First-principles data

Within r²SCAN with HSE06 band edges, Nb on the Zn site (NbZn) in cubic ordered ZnSe0.25S0.75 [P-43m] (chemically ordered alloy) is found to have a zero-phonon transition energy for electron capture by the q = +2 defect of 2.28 eV, a lattice reorganization energy λ (e⁻ capture, initial q = +2) of 0.30 eV, an average phonon energy ⟨ħω⟩ for electron trapping at a defect of charge +2 of 31 meV, a lower bound on the electron–phonon coupling strength (Huang–Rhys S) for electron capture at defect charge +2 of 9.5, a classical barrier for nonradiative electron capture in the +2 charge state of 3.26 eV and a 300 K emission peak width (FWHM) for capture of a CBM electron by the +2 charge state of 0.31 eV.
Within DD-RSH-CAM, Pd on the La site (PdLa) in rhombohedral LaAlO3 [R-3c] is found to have a zero-phonon transition energy for electron capture by the q = -1 defect of 3.32 eV, a lattice reorganization energy λ (e⁻ capture, initial q = -1) of 1.54 eV, an average phonon energy ⟨ħω⟩ for electron trapping at a defect of charge -1 of 61 meV, a classical barrier for nonradiative electron capture in the -1 charge state of 0.51 eV, a vertical emission energy for radiative electron capture by the -1 state of 1.78 eV and a 300 K emission peak width (FWHM) for capture of a CBM electron by the -1 charge state of 0.79 eV.
Within DFT-HSE06, Cr on Al's site in YAG (Y3Al5O12) [Ia-3d] (on the 16a site with 6 O neighbours at a mean 1.92 Å) (remark: this method missed its lab check on levels) is found to have a zero-phonon transition energy for electron capture by the q = +1 defect of 4.68 eV, a lattice reorganization energy λ (e⁻ capture, initial q = +1) of 1.06 eV, an average phonon energy ⟨ħω⟩ for electron trapping at a defect of charge +1 of 88 meV, a lower bound on the electron–phonon coupling strength (Huang–Rhys S) for electron capture at defect charge +1 of 12.0, a classical barrier for nonradiative electron capture in the +1 charge state of 3.08 eV and a vertical emission energy for radiative electron capture by the +1 state of 3.61 eV.
Within DD-RSH-CAM, vanadium on the Cd site in wurtzite CdS (remark: this method missed its lab check on levels) is found to have a zero-phonon line energy E_ZPL for capture of a hole by the defect with charge 0 of 1.93 eV, a reorganization energy for hole capture by the q = 0 defect of 0.64 eV, an avg. phonon energy (h⁺ capture at q = 0) of 35 meV, a lower bound on the electron–phonon coupling strength (Huang–Rhys S) for hole capture at defect charge 0 of 18.1, a classical nonradiative hole-trapping barrier (defect charge 0 before capture) of 0.66 eV and an emission peak energy for radiative hole capture in charge state 0 of 1.30 eV.
Sc on the Zr site (ScZr) in ordered Hf0.5Zr0.5O2 [Cmmm] was studied in DD-RSH-CAM (remark: this method missed its lab check on levels), where its zero-phonon transition energy for electron capture by the q = 0 defect equals 5.13 eV, its lattice reorganization energy λ (e⁻ capture, initial q = 0) equals 1.64 eV, its average phonon energy ⟨ħω⟩ for electron trapping at a defect of charge 0 equals 50 meV, its lower bound on the electron–phonon coupling strength (Huang–Rhys S) for electron capture at defect charge 0 equals 32.8, its classical barrier for nonradiative electron capture in the 0 charge state equals 1.85 eV and its vertical emission energy for radiative electron capture by the 0 state equals 3.49 eV.
Sn on the Te site (SnTe) in cubic ordered Mg0.75Cd0.25Te [P-43m] (chemically ordered alloy) was studied in r²SCAN+rVV10 with HSE06 band edges, where its zero-phonon transition energy for electron capture by the q = +2 defect equals 1.68 eV, its lattice reorganization energy λ (e⁻ capture, initial q = +2) equals 0.92 eV and its 300 K emission peak width (FWHM) for capture of a CBM electron by the +2 charge state equals 0.52 eV.
Within DD-RSH-CAM, Cu on Al's site in InAl3P4 [P-43m] (an ordered alloy) (remark: this method missed its lab check on levels) is found to have a zero-phonon transition energy for electron capture by the q = -1 defect of 0.69 eV, a lattice reorganization energy λ (e⁻ capture, initial q = -1) of 0.15 eV, an average phonon energy ⟨ħω⟩ for electron trapping at a defect of charge -1 of 33 meV, a lower bound on the electron–phonon coupling strength (Huang–Rhys S) for electron capture at defect charge -1 of 4.6, a classical barrier for nonradiative electron capture in the -1 charge state of 0.46 eV and a vertical emission energy for radiative electron capture by the -1 state of 0.53 eV.
Within DD-RSH-CAM, a Pd interstitial (Pd(i)) in FeSi-type RuSi [P213] (remark: an unsure finite-size correction; a lower state may be missing; may be too deep; this method missed its lab check on levels) is found to have a zero-phonon transition energy for electron capture by the q = 0 defect of 0.26 eV.